[r2SCAN+rVV10] MgAs2 (I4122): incompressibility = 44 GPa